Computed values

AgScSe$_{2}$ (space group Fd$\bar{3}$m, No. 227)
functional: r²SCAN
magnetization M: 0.00 Bohr magnetons per atom

VW$_{2}$Si$_{6}$(001) surface (space group I4/mmm, No. 139)
functional: r²SCAN
surface formation energy: 2.48 J/m²

Ta$_{3}$V$_{3}$C (space group Fd$\bar{3}$m, No. 227)
functional: PBEsol
heat of formation: -0.32 eV per atom

Ba$_{3}$Bi$_{3}$TaO$_{12}$(10$\bar{1}$0) surface (space group R$\bar{3}$m, No. 166)
functional: r²SCAN
ionization potential (IP): 4.53 eV

Pt$_{3}$GeO$_{8}$ (space group P2/m, No. 10), temperature: 300
functional: r²SCAN
c-axis lattice thermal conductivity at room temperature from the Boltzmann transport equation with r2SCAN: 37.18 W m⁻¹ K⁻¹

Mg$_{9}$GaO$_{8}$ (space group P$\bar{3}$m1, No. 164)
functional: r²SCAN
mean atomic volume: 10.2 Å^3/atom

CaMgSn$_{2}$O$_{6}$ (space group R3, No. 146)
functional: r²SCAN
shear modulus: 70 GPa
elastic modulus (E): 180 GPa

K$_{4}$Te$_{3}$S$_{3}$(010) surface (space group P1, No. 1)
functional: r²SCAN+rVV10
surface formation energy: 0.30 J/m²